First-principles data

formula & space group & method & result \\
\hline
Y$_3$CuAl$_4$ & Pmmn & r²SCAN & field gradient Vzz (Cu) -0.97 ×10²¹ V/m²; field gradient's asymmetry (Cu) 0.46; quadrupole coupling size (Cu) 5.18 MHz; highest NQR line (Cu) 2.68 MHz \\
C$_3$H$_6$MnN$_4$O$_4$ & Pca2$_1$ & r2SCAN+rVV10 & field gradient Vzz (Mn) 1.21 ×10²¹ V/m²; field gradient's asymmetry (Mn) 0.87; quadrupole coupling size (Mn) 9.66 MHz; highest NQR line (Mn) 2.61 MHz \\
Li$_2$SrCu$_2$As$_2$ & R$\bar{3}$m & r²SCAN & field gradient Vzz (Li) 0.00 ×10²¹ V/m²; field gradient Vzz (Sr) -1.75 ×10²¹ V/m²; field gradient's asymmetry (Sr) 0.00; quadrupole coupling size (Sr) 12.9 MHz; highest NQR line (Sr) 2.15 MHz; field gradient Vzz (Cu) 8.91 ×10²¹ V/m² \\
Tl$_3$CrSb$_2$Se$_6$ & C2/m & r2SCAN+rVV10 & field gradient Vzz (Cr) 1.01 ×10²¹ V/m²; field gradient's asymmetry (Cr) 0.22; quadrupole coupling size (Cr) 3.66 MHz; highest NQR line (Cr) 1.85 MHz; field gradient Vzz (Sb) 1.33 ×10²¹ V/m²; field gradient's asymmetry (Sb) 0.23 \\